DFT results

- Ca$_{2}$PdH$_{4}$ (I4/mmm): TPSS theoretical smallest valence-to-conduction band gap at the same k-point 0.682 eV